DFT results

An O atom (bonded to 1 In and 3 Zn; 3.33 Å from the defect) at an O vacancy holding one H (charge +1; as H on metal; the missing O was bonded to 1 In and 2 Zn; nearest metals Zn at 2.0 Å, Zn at 2.2 Å, In at 2.5 Å, Zn at 3.0 Å and In at 3.1 Å) in a-In–Ga–Zn–O with cation ratio In:Ga:Zn = 2:1:3 was studied in LAK on r2SCAN geometries (remark: such values missed their lab check; a learned potential made the glass), where its ¹⁷O quadrupole coupling C_Q (eQV_zz/h) equals 1.84 MHz.
An O atom (bonded to 2 Ga and 1 Zn at 1.81 to 1.91 Å) in a-InGaZnO4 (cooling rate 270 K/ps) (melt-quench model no. 3, without defects) was studied in r2SCAN meta-GGA (remark: such values missed their lab check; a learned potential made the glass), where its ¹⁷O quadrupole coupling C_Q (eQV_zz/h) equals 4.79 MHz and its quadrupolar asymmetry equals 0.84.
Within r2SCAN meta-GGA, an O atom (bonded to 2 In and 1 Ga; to 3 In and 1 Ga without the defect; 2.35 Å from the defect) at an O vacancy (charge +2; the missing O was bonded to 3 In and 1 Ga; nearest metals Ga at 2.0 Å, In at 2.3 Å, In at 2.5 Å, In at 2.7 Å and In at 3.3 Å) in amorphous In-Ga-O with In:Ga = 1:1 (remark: such values missed their lab check; a learned potential made the glass) is found to have a ¹⁷O quadrupole coupling C_Q (eQV_zz/h) of 5.17 MHz and a quadrupolar asymmetry of 0.30.
An O atom (bonded to 1 In and 3 Zn at 1.98 to 2.12 Å) in a-In–Ga–Zn–O with cation ratio In:Ga:Zn = 1:1:4 (melt-quench model no. 4, without defects) was studied in r2SCAN meta-GGA (remark: such values missed their lab check; a learned potential made the glass; the sign means little, as η is near 1), where its ¹⁷O quadrupole coupling C_Q (eQV_zz/h) equals 1.56 MHz and its quadrupolar asymmetry equals 0.97.
Within LAK on r2SCAN geometries, an O atom (bonded to 2 In, 1 Ga and 1 Zn; 3.74 Å from the defect) at interstitial H (charge +1; as a hydroxyl; nearest metals Ga at 2.4 Å, Zn at 2.5 Å, In at 2.5 Å, Zn at 2.7 Å and In at 2.7 Å) in a-In–Ga–Zn–O with cation ratio In:Ga:Zn = 4:2:3 (remark: such values missed their lab check; a learned potential made the glass; the sign means little, as η is near 1) is found to have a ¹⁷O quadrupole coupling C_Q (eQV_zz/h) of -2.13 MHz.
An O atom (bonded to 2 In and 1 Ga at 1.84 to 2.26 Å) in amorphous In-Ga-Zn oxide (In:Ga:Zn = 2:2:1) (defect-free, quenched sample 3) was studied in r2SCAN with semicore states (remark: such values missed their lab check; a learned potential made the glass), where its ¹⁷O quadrupole coupling C_Q (eQV_zz/h) equals 4.62 MHz.
Within LAK on r2SCAN geometries, an O atom (bonded to 2 In, 1 Ga and 1 Zn; 2.52 Å from the defect) at an O vacancy holding one H (charge -1; as H on metal; the missing O was bonded to 2 In and 2 Zn; nearest metals Zn at 1.5 Å, Zn at 2.1 Å, In at 2.5 Å, In at 2.5 Å and In at 2.9 Å) in a-In–Ga–Zn–O with cation ratio In:Ga:Zn = 2:1:1 (remark: such values missed their lab check; a learned potential made the glass; it may ionize in a larger cell; metals trap two of the electrons, and in HSE06 such forms are almost never as stable as charge +1; includes a lasting rearrangement of the glass) is found to have a ¹⁷O quadrupole coupling C_Q (eQV_zz/h) of -2.78 MHz.
Within LAK on r2SCAN geometries, an O atom (bonded to 1 In, 1 Ga and 2 Zn; 3.35 Å from the defect) at an O vacancy holding one H (charge +1; as H on metal; the missing O was bonded to 2 In and 2 Zn; nearest metals In at 1.9 Å, Zn at 2.5 Å, In at 2.6 Å, Zn at 3.0 Å and Zn at 3.4 Å) in amorphous In-Ga-Zn oxide (In:Ga:Zn = 1:1:2) (remark: such values missed their lab check; a learned potential made the glass) is found to have a ¹⁷O quadrupole coupling C_Q (eQV_zz/h) of 4.04 MHz.
Within r2SCAN with semicore states, an O atom (bonded to 1 In and 2 Ga at 1.80 to 2.31 Å) in amorphous In-Ga-O with In:Ga = 1:2 (melt-quench model no. 2, without defects) (remark: such values missed their lab check; a learned potential made the glass; the sign means little, as η is near 1) is found to have a ¹⁷O quadrupole coupling C_Q (eQV_zz/h) of 5.70 MHz.
Within r2SCAN with semicore states, an O atom (bonded to 3 In and 1 Ga at 1.88 to 2.38 Å) in amorphous In-Ga-Zn oxide (In:Ga:Zn = 3:1:1) (defect-free, quenched sample 1) (remark: such values missed their lab check; a learned potential made the glass) is found to have a ¹⁷O quadrupole coupling C_Q (eQV_zz/h) of -2.19 MHz.
An O atom (bonded to 3 In; 3.74 Å from the defect) at interstitial H (charge -1; as a hydroxyl; nearest metals In at 2.3 Å, Zn at 2.4 Å, In at 2.5 Å, Zn at 2.5 Å and In at 2.7 Å) in a-In–Ga–Zn–O with cation ratio In:Ga:Zn = 4:1:1 was studied in LAK on r2SCAN geometries (remark: such values missed their lab check; a learned potential made the glass; it may ionize in a larger cell; metals trap two of the electrons, and in HSE06 such forms are almost never as stable as charge +1), where its ¹⁷O quadrupole coupling C_Q (eQV_zz/h) equals 2.49 MHz.
An O atom (bonded to 2 In and 1 Ga; 3.17 Å from the defect) at an O vacancy (charge 0; the missing O was bonded to 3 In; nearest metals In at 1.3 Å, In at 1.9 Å, In at 2.5 Å, In at 3.6 Å and In at 3.6 Å) in a-In–Ga–Zn–O with cation ratio In:Ga:Zn = 10:1:1 was studied in HSE06 on r2SCAN geometries (remark: such values missed their lab check; a learned potential made the glass; includes a lasting rearrangement of the glass), where its ¹⁷O quadrupole coupling C_Q (eQV_zz/h) equals 5.69 MHz.
An O atom (bonded to 3 In and 1 Zn at 2.01 to 2.32 Å) in amorphous In-Zn-O with In:Zn = 1:1 (melt-quench model no. 1, without defects) was studied in HSE06 on r2SCAN geometries (remark: such values missed their lab check; a learned potential made the glass), where its ¹⁷O quadrupole coupling C_Q (eQV_zz/h) equals 2.95 MHz.
Within LAK on r2SCAN geometries, an O atom (bonded to 3 In; to 4 In without the defect; 2.65 Å from the defect) at an O vacancy holding one H (charge +1; as H on metal; the missing O was bonded to 1 In, 1 Ga and 1 Zn; nearest metals Ga at 1.8 Å, Zn at 2.0 Å, In at 2.5 Å, Zn at 3.3 Å and In at 3.8 Å) in amorphous In-Ga-Zn oxide (In:Ga:Zn = 5:1:6) (remark: such values missed their lab check; a learned potential made the glass) is found to have a ¹⁷O quadrupole coupling C_Q (eQV_zz/h) of 4.65 MHz.
An O atom (bonded to 3 In and 1 Zn; 2.86 Å from the defect) at interstitial H (charge -1; as a hydroxyl; nearest metals In at 2.6 Å, In at 2.7 Å, In at 2.8 Å, In at 2.9 Å and In at 2.9 Å) in amorphous In-Zn oxide (In:Zn = 5:1) was studied in r2SCAN meta-GGA (remark: such values missed their lab check; a learned potential made the glass; it may ionize in a larger cell; metals trap two of the electrons, and in HSE06 such forms are almost never as stable as charge +1; includes a lasting rearrangement of the glass), where its ¹⁷O quadrupole coupling C_Q (eQV_zz/h) equals 2.63 MHz and its quadrupolar asymmetry equals 0.26.
Within LAK on r2SCAN geometries, an O atom (neighbours Ga at 1.83 Å (which has 4 O), Ga at 2.02 Å (5 O), In at 2.29 Å (5 O), In at 2.49 Å (5 O); 2.78 Å from the defect) at an O vacancy holding two H (charge 0; as two H on metals; the missing O was bonded to 3 In; nearest metals In at 2.1 Å, In at 2.1 Å, In at 2.1 Å, Ga at 3.2 Å and Zn at 3.7 Å) in a-In–Ga–Zn–O with cation ratio In:Ga:Zn = 1:2:1 (remark: such values missed their lab check; a learned potential made the glass) is found to have a ¹⁷O quadrupole coupling C_Q (eQV_zz/h) of -2.76 MHz and a quadrupolar asymmetry of 0.15.
An O atom (bonded to 2 In and 2 Zn; 2.83 Å from the defect) at an O vacancy (charge 0; the missing O was bonded to 1 In and 3 Zn; nearest metals Zn at 1.7 Å, In at 1.9 Å, Zn at 2.1 Å, Zn at 2.4 Å and Zn at 3.2 Å) in amorphous In-Zn-O with In:Zn = 1:3 was studied in LAK on r2SCAN geometries (remark: such values missed their lab check; a learned potential made the glass; it may ionize in a larger cell), where its ¹⁷O quadrupole coupling C_Q (eQV_zz/h) equals -1.64 MHz.
An O atom (bonded to 2 In, 1 Ga and 1 Zn; 2.40 Å from the defect) at an O vacancy holding one H (charge +1; as H on metal; the missing O was bonded to 2 In and 2 Ga; nearest metals In at 2.0 Å, Ga at 2.3 Å, In at 2.3 Å, Ga at 2.4 Å and In at 2.9 Å) in amorphous In-Ga-Zn oxide (In:Ga:Zn = 3:2:1) was studied in r2SCAN meta-GGA (remark: such values missed their lab check; a learned potential made the glass), where its ¹⁷O quadrupole coupling C_Q (eQV_zz/h) equals 2.82 MHz and its quadrupolar asymmetry equals 0.27.
Within HSE06 on r2SCAN geometries, an O atom (bonded to 4 In at 2.05 to 2.56 Å) in a-In–Ga–Zn–O with cation ratio In:Ga:Zn = 3:1:2 (melt-quench model no. 3, without defects) (remark: such values missed their lab check; a learned potential made the glass) is found to have a ¹⁷O quadrupole coupling C_Q (eQV_zz/h) of -2.91 MHz.